{"formula": "IrCl adsorbed on Ir(111) with an N precoverage of 3.9 nm⁻²", "case": "1.03 nm² cell", "xc": "RPBE//rev-vdW-DF2", "remark": "the same calculation in rev-vdW-DF2 missed its lab check on clean surfaces", "formation energy E_f with respect to solid iridium and gaseous HCl and H₂ [eV]": 0.65, "shift in adsorption energy vs. the clean surface (positive if weaker) [eV]": 0.55}
{"formula": "O vacancy near the HfO₂/Ga-terminated GaAs(001) interface", "case": "5.7 Å into the amorphous HfO2 from interface 2, the lower cation-terminated (001) face of GaAs against HfO2, at a site bonded to 3 Hf, Fermi level at the VBM of GaAs, against O2 molecules", "xc": "DFT-HSE06", "remark": "one site in one model; not checked against measurements", "formation energy of the defect with charge q = 0 [eV]": 6.59}